Simulation summary

Crystal; System; Method; Remark; Result
a-InGaZnO₄ obtained at a quenching rate of 3 K ps⁻¹; "In atom (neighbours O at 2.03, 2.19, 2.24, 2.26, 2.29 and 2.30 Å; nearest metal Zn at 3.21 Å; 2.68 Å from the defect) at interstitial H (charge +1; as a hydroxyl; nearest metals Ga at 2.5 Å, Ga at 2.6 Å, In at 2.6 Å, In at 2.7 Å and In at 2.7 Å)"; r²SCAN; "such values missed their lab check, which had only other elements; a learned potential made the glass"; "¹¹⁵In nuclear quadrupole coupling constant (C_Q) -214 MHz; asymmetry parameter η of the electric field gradient tensor 0.79"
a-InGaZnO (In:Ga:Zn = 3:1:2); "In atom (bonded to 5 O; 3.99 Å from the defect) at an O vacancy holding one H (charge +1; as H on metal; the missing O was bonded to 1 In, 1 Ga and 2 Zn; nearest metals Zn at 2.0 Å, Zn at 2.0 Å, In at 2.5 Å, Ga at 2.9 Å and Ga at 3.2 Å)"; HSE06 on r2SCAN geometries; "such values missed their lab check, which had only other elements; a learned potential made the glass"; ¹¹⁵In nuclear quadrupole coupling constant (C_Q) 191 MHz
amorphous In-Ga-Zn oxide (In:Ga:Zn = 2:1:1); "In atom (bonded to 6 O and 1 H; to 6 O without the defect; 2.44 Å from the defect) at interstitial H (charge -1; as H on metal; nearest metals Zn at 1.6 Å, In at 2.0 Å, In at 2.4 Å, Zn at 2.8 Å and Ga at 3.7 Å)"; LAK on r2SCAN geometries; "such values missed their lab check, which had only other elements; a learned potential made the glass; usually not the lowest form at this charge; includes a lasting rearrangement of the glass"; ¹¹⁵In nuclear quadrupole coupling constant (C_Q) 211 MHz
amorphous In2O3; "In atom (bonded to 5 O; 2.17 Å from the defect) at an O vacancy (charge +2; the missing O was bonded to 4 In; nearest metals In at 2.1 Å, In at 2.2 Å, In at 2.3 Å, In at 2.7 Å and In at 3.5 Å)"; r²SCAN; "such values missed their lab check, which had only other elements; a learned potential made the glass; the structure isn't a minimum in HSE06; includes a lasting rearrangement of the glass"; "¹¹⁵In nuclear quadrupole coupling constant (C_Q) -152 MHz; asymmetry parameter η of the electric field gradient tensor 0.49"
a-InGaZnO (In:Ga:Zn = 5:1:3); "In atom (with a share of the trapped electrons; neighbours O at 2.14, 2.18 and 2.20 Å; nearest metal In at 2.84 Å; 4.04 Å from the defect) at interstitial H (charge -1; as a hydroxyl; nearest metals Zn at 2.5 Å, Zn at 2.6 Å, Zn at 2.6 Å, In at 2.9 Å and In at 2.9 Å)"; LAK on r2SCAN geometries; "such values missed their lab check, which had only other elements; a learned potential made the glass; metals trap two of the electrons, and in HSE06 such forms are almost never as stable as charge +1; includes a lasting rearrangement of the glass"; "¹¹⁵In nuclear quadrupole coupling constant (C_Q) 320 MHz; asymmetry parameter η of the electric field gradient tensor 0.61"
a-InGaZnO (In:Ga:Zn = 2:2:1); In atom (bonded to 6 O at 2.14 to 2.30 Å), melt-quench model no. 1, without defects; r²SCAN; "such values missed their lab check, which had only other elements; a learned potential made the glass"; "¹¹⁵In nuclear quadrupole coupling constant (C_Q) 137 MHz; asymmetry parameter η of the electric field gradient tensor 0.83"
amorphous In-Ga-Zn oxide (In:Ga:Zn = 3:2:1); In atom (bonded to 4 O at 2.06 to 2.10 Å), defect-free, quenched sample 2; r²SCAN; "such values missed their lab check, which had only other elements; a learned potential made the glass"; "¹¹⁵In nuclear quadrupole coupling constant (C_Q) 241 MHz; asymmetry parameter η of the electric field gradient tensor 0.64"
amorphous In-Zn-O with In:Zn = 1:1; "In atom (bonded to 5 O; 3.90 Å from the defect) at an O vacancy (charge +2; the missing O was bonded to 1 In and 3 Zn; nearest metals Zn at 2.3 Å, Zn at 2.3 Å, Zn at 2.5 Å, In at 2.5 Å and Zn at 3.0 Å)"; HSE06 on r2SCAN geometries; "such values missed their lab check, which had only other elements; a learned potential made the glass"; ¹¹⁵In nuclear quadrupole coupling constant (C_Q) 130 MHz
a-InGaZnO (In:Ga:Zn = 2:1:2); "In atom (bonded to 6 O; 2.35 Å from the defect) at an O vacancy (charge +2; the missing O was bonded to 2 In and 1 Zn; nearest metals In at 2.3 Å, In at 2.4 Å, Zn at 2.8 Å, In at 2.8 Å and In at 3.1 Å)"; r²SCAN; "such values missed their lab check, which had only other elements; a learned potential made the glass; the sign means little, as η is near 1"; "¹¹⁵In nuclear quadrupole coupling constant (C_Q) -211 MHz; asymmetry parameter η of the electric field gradient tensor 0.90"
amorphous In-Ga-Zn oxide (In:Ga:Zn = 5:1:6); In atom (bonded to 5 O at 2.08 to 2.31 Å), defect-free, quenched sample 4; r2SCAN with semicore states; "such values missed their lab check, which had only other elements; a learned potential made the glass; the sign means little, as η is near 1"; ¹¹⁵In nuclear quadrupole coupling constant (C_Q) -275 MHz
a-InGaZnO (In:Ga:Zn = 10:1:1); In atom (bonded to 6 O at 2.12 to 2.33 Å), melt-quench model no. 3, without defects; LAK on r2SCAN geometries; "such values missed their lab check, which had only other elements; a learned potential made the glass"; ¹¹⁵In nuclear quadrupole coupling constant (C_Q) 156 MHz
amorphous In-Zn-O with In:Zn = 5:1; "In atom (bonded to 4 O; 3.40 Å from the defect) at an O vacancy holding two H (charge 0; as two H on metals; the missing O was bonded to 4 In and 1 Zn; nearest metals Zn at 1.7 Å, In at 2.4 Å, In at 2.6 Å, In at 2.7 Å and In at 2.7 Å)"; HSE06 on r2SCAN geometries; "such values missed their lab check, which had only other elements; a learned potential made the glass"; ¹¹⁵In nuclear quadrupole coupling constant (C_Q) 337 MHz